DFT results

amorphous Nb₀.₁₇W₀.₁₂Te₀.₇₁O₂.₂₀₅ | r2SCAN+rVV10 (remark: a learned potential made the glass) | material density 5.657 g/cc | Young's modulus (Y) 53.8 GPa | mean cationic coordination number ⟨CN⟩ 4.52 | bond length (mean) 1.952 angstrom | formation energy -1.60 eV per atom
amorphous Al₀.₃₈La₀.₃₈Si₀.₂₄O₁.₆₂ | a learned potential | mass density ρ_m 4.263 g/cc | number density n 70.28 atoms/nm³ | mean cationic coordination number 5.285
amorphous Hf69Al17Y14 oxynitride with 50% N | r2SCAN+rVV10 (remark: a learned potential made the glass) | material density 8.429 g/cc | Young's modulus (Y) 163 GPa | mean cationic coordination number ⟨CN⟩ 5.58 | bond length (mean) 2.135 angstrom | formation energy -2.64 eV per atom
amorphous Ga₀.₂₂Ge₀.₁₇Si₀.₂₉Te₀.₃₂ | r2SCAN+rVV10 (remark: a learned potential made the glass) | material density 4.698 g/cc | Young's modulus (Y) 52.1 GPa | mean coordination number ⟨r⟩ 3.54 | bond length (mean) 2.534 angstrom | formation energy 0.0108 eV per atom